Computed values

CH$_3$CH(CH$_3$)O adsorbed on the Ru(0001) surface | r2SCAN+rVV10//rev-vdW-DF2 (remark: the same calculation in rev-vdW-DF2 missed its lab check) | formation energy relative to CH$_4$(g), H$_2$O(g) and H$_2$(g): 1.11 eV
GeH$_4$ adsorbed on the amorphous Al$_2$O$_3$ surface carrying 7.2 OH per square nanometre, adsorbed without dissociation, 0.90/nm² | r2SCAN+rVV10 (remark: one small patch, and a learned potential made the glass; the surface is metastable, as it has a lower form) | adsorbate net charge from Bader analysis: 0.01 e | change in vacuum level on adsorption: -0.02 eV